When the point defect Nb_Mg in B1 MgO (charge 0, spin 3/2, about Oh symmetry, nucleus: Nb with 6 O at 2.21 Å, part of the defect and with the most spin) is calculated with DD-PBE0 on HSE06 geometries (remark: not checked against measurements), the ⁹³Nb quadrupolar coupling constant (CQ) is 0.00 MHz.